DFT results

formula  space group  theory  result
NaZnSb  P4/nmm, No. 129  DFT-r2SCAN  electric field gradient V_zz at Na 0.03 ×10²¹ V/m²; electric field gradient V_zz at Zn -1.47 ×10²¹ V/m²; Zn-site field-gradient asymmetry parameter 0.00; size of the Zn NMR quadrupolar coupling C_Q 4.33 MHz; highest Zn NQR frequency 1.30 MHz; electric field gradient V_zz at Sb -0.69 ×10²¹ V/m²
RbK2BAs2  C2/c  r2SCAN+rVV10  electric field gradient V_zz at As -2.43 ×10²¹ V/m²; As-site field-gradient asymmetry parameter 0.13; size of the As NMR quadrupolar coupling C_Q 18.3 MHz; highest As NQR frequency 9.18 MHz
CaIrIn4  Pmma, No. 51  DFT-r2SCAN  electric field gradient V_zz at Ca -2.76 ×10²¹ V/m²; Ca-site field-gradient asymmetry parameter 0.64; size of the Ca NMR quadrupolar coupling C_Q 2.72 MHz; highest Ca NQR frequency 0.557 MHz
Rh3S4  Fd-3m  DFT-r2SCAN  electric field gradient V_zz at S 2.53 ×10²¹ V/m²; S-site field-gradient asymmetry parameter 0.00; size of the S NMR quadrupolar coupling C_Q 4.24 MHz; highest S NQR frequency 2.12 MHz